Computed values

rhombohedral CBrN (R3m, rhombohedral) by LDA => C13 1.97 GPa, C33 131.4 GPa, C44 3.25 GPa, polycrystalline Poisson's ratio ν (Hill average) 0.281
rhombohedral HgBeS2 (R3m, rhombohedral) by PBEsol => C13 52.94 GPa, C33 169.9 GPa, C44 29.58 GPa, polycrystalline Poisson's ratio ν (Hill average) 0.320, polycrystalline longitudinal sound velocity 4.289 km s⁻¹, transverse elastic wave velocity in the polycrystal 2.207 km s⁻¹